First-principles data

compound	space group	system	method	result
FeNi4	R-3m	Cu-for-Ni substitution (Cu_Ni) (next to 3 Fe and 9 Ni), 1 of 28 replaced	DFT (r2SCAN)	lattice constant a 2.479 Å; lattice constant c 30.46 Å; mean distance from the doped site to its 12 nearest neighbours 2.497 Å; change in volume per atom 0.278 %
Zr2TaRh	P4/mmm	Hf substituting for Ta, 1 in 8	hybrid DFT (HSE06)	density of states within about 0.4 eV of the Fermi level 0.664 states/eV per atom